{"compound": "ScCu2InO4", "space_group": "P-3m1", "method": "DFT-LDA", "remark": "doubtful", "harmonic mean of the directional hole effective masses [m0]": 1.463}
{"compound": "GeO8Si3", "space_group": "C2, No. 5", "system": "-2% biaxial strain in the (001) plane", "method": "GGA-PBEsol", "harmonic mean of the directional hole effective masses [m0]": 2.386, "energy relative to the unstrained structure [meV/atom]": 2.329, "average in-plane stress (tensile positive) [GPa]": -1.095}